Simulation summary

single gas-phase pair of neutral F and S atoms, lowest electronic state found, relative to the separate atoms / scalar-relativistic Hartree-Fock (remark: not checked against measurements) / pair potential V(r) at r = 0.8 Å 73.13 eV / pair potential V(r) at r = 0.9 Å 39.10 eV / pair potential V(r) at r = 1 Å 20.17 eV / pair potential V(r) at r = 1.1 Å 9.617 eV / pair potential V(r) at r = 1.2 Å 3.794 eV / pair potential V(r) at r = 1.3 Å 0.683 eV
amorphous InGaZnO4 (cooled at 3 K/ps), O atom (bonded to 2 In and 1 Zn; to 2 In, 1 Ga and 1 Zn without the defect; 2.95 Å from the defect) at an O vacancy holding one H (charge -1; as H on metal; the missing O was bonded to 2 In, 1 Ga and 1 Zn; nearest metals In at 1.3 Å, In at 2.1 Å, Ga at 2.3 Å, Zn at 2.7 Å and Ga at 3.4 Å) / LAK on r2SCAN geometries (remark: such values missed their lab check; a learned potential made the glass; metals trap two of the electrons, and in HSE06 such forms are almost never as stable as charge +1) / ¹⁷O quadrupolar coupling constant C_Q -2.63 MHz
bare (100) face of TiN, reaction [C6H6N]* + Ru(EtCp)2 → EtCp* + [C6H6N]Ru(EtCp) (Ru(EtCp)2 = bis(ethylcyclopentadienyl)ruthenium) at a full inhibitor layer of aniline (bound by aniline → C6H6N* + ½ H2; 4.5 per nm²), 1.78 nm² cell, gas at 10 Pa / transition-state theory on optB88-vdW//r2SCAN+rVV10 (remark: not checked against measurements; from a constrained structure, not a true saddle; with estimated vibrations) / log10 of the forward rate constant from the adsorbed state (s⁻¹) at 250 °C -52.3
an adlayer of N(CH3)2 on Si-terminated C49-TiSi2(021) (axes a < c < b), 1.36 nm² cell / RPBE//rev-vdW-DF2 (remark: not checked against measurements) / integral formation energy per adsorbate at 0.7 nm⁻² coverage, vs. CH4(g), NH3(g) and H2(g) 1.90 eV / integral formation energy per adsorbate at 1.5 nm⁻² coverage, vs. CH4(g), NH3(g) and H2(g) 1.95 eV / integral formation energy per adsorbate at 2.2 nm⁻² coverage, vs. CH4(g), NH3(g) and H2(g) 2.05 eV / integral formation energy per adsorbate at 2.9 nm⁻² coverage, vs. CH4(g), NH3(g) and H2(g) 2.14 eV / integral formation energy per adsorbate at 3.7 nm⁻² coverage, vs. CH4(g), NH3(g) and H2(g) 2.28 eV / integral formation energy per adsorbate at 4.4 nm⁻² coverage, vs. CH4(g), NH3(g) and H2(g) 2.43 eV
2D In2S3 monolayer of the α-In2Se3 structure type, at -1% biaxial strain, uniform polarization reversal at fixed lattice, starting with the fourfold metal below and sixfold above, s is the path length over all atoms / r2SCAN+rVV10 (remark: not checked against measurements) / height of the middle anion above the metals' mean at s = 2.94 Å 0.01 Å / height of the middle anion above the metals' mean at s = 3.35 Å -0.03 Å / height of the middle anion above the metals' mean at s = 3.76 Å -0.12 Å / height of the middle anion above the metals' mean at s = 4.29 Å -0.23 Å / height of the middle anion above the metals' mean at s = 4.71 Å -0.30 Å / height of the middle anion above the metals' mean at s = 5.22 Å -0.36 Å
the reaction Ir(MeCp)(cod)* → Ir(cyclo[C(CH2)CHCHCHCH])(cod)* + H* on Ir(111), cod: 1,5-cyclooctadiene / r2SCAN+rVV10//rev-vdW-DF2 (remark: the same calculation in rev-vdW-DF2 missed its lab check) / barrier height from the adsorbed reactant to the transition state 0.57 eV / E_TS relative to the gas-phase reactant -1.07 eV
m-phase HfO2(010) film between TiN(001) contacts, Ti atom (bonded to 1 H at 1.92 Å and 5 N at 2.01 to 2.14 Å; bonded to the added H; in the electrode's outer plane) at H on O's site (1.8 Å into the monoclinic HfO2(010) from the electrode's outer plane) in a stack / LAK ΔSCF on r2SCAN geometries (remark: atoms' shifts narrowly missed their lab check; one small model of the interface; the stack has a lower, rebuilt form) / ΔE_B(Ti 2p) relative to the same atom in the defect-free system -0.32 eV
gaseous C6F6, name: hexafluorobenzene / r2SCAN-D4//ωB97X-D3(BJ) / adiabatic ionization potential 9.39 eV